Calculated properties

interstitial O near the interface of Al2O3 on Al0.25Ga0.75N(0001), 0.5 Å into the Al0.25Ga0.75N from interface 1, the Ga face, (0001), of Al0.25Ga0.75N against Al2O3, bonded to 1 Al + 3 Ga at charge +2, bonded to 1 Al + 2 Ga at charge -2 / TASK (remark: one site in one model; includes a wider rearrangement of the stack; the defect moves or rebonds away from this site; the same calculation in HSE06 missed its lab check) / effective correlation energy U for defect charge q = +1 0.06 eV
bromellite (BeO), substitutional boron on the beryllium site paired with substitutional boron on the beryllium site, C1-symmetric defect with net charge -1 / HSE06 at r2SCAN's lattice / smallest bond length r(B–O) at the defect centre 1.438 Å / average B–O bond length (2 bonds) for the defect B atom farther from its nearest O 1.509 Å